First-principles data

LDA run on GaAlSe3, freestanding sheet finished: ionization potential = 6.2 eV
r2SCAN run on Rb4Au2O (C2/m, monoclinic), neutral rubidium vacancy (16-fold site), cell size N_atoms = 35 finished: largest shift of a host atom = 2.070 Å
r2SCAN+rVV10 run on AuCu6Sn5 (P-6m2) finished: density of states within about 0.4 eV of the Fermi level = 0.345 states/eV per atom
r2SCAN+D3(BJ)-ATM run on BaNb2O6 (Pbam, orthorhombic), substitutional iridium impurity at the niobium site, 1 in every 8 substituted finished: substitution energy = 8.5 eV
HISS run on CdSiN2(010) (Pna21, orthorhombic), film thickness 6.7 Å (remark: doubtful: it includes the strain energy of another functional's geometry) finished: surface energy = 1.9 J/m²
r2SCAN+rVV10 run on SnPtS2Te2 (Imm2, orthorhombic) finished: density of states within about 0.4 eV of the Fermi level = 0.190 states/eV per atom
r2SCAN run on Ag2BaFeV2O8 (P-3m1, trigonal) finished: volume = 14 Å³ per atom
r2SCAN run on ordered Ge0.25Si0.75(100) (P-4m2, tetragonal), 13.6 Å slab, dangling bonds saturated with H finished: electron affinity = 3.6 eV